With DFT-LDA, we obtain for the (100) surface of Mn2CuSn (space group Ama2) (4.3 Å film) a work function Φ of 4.51 eV.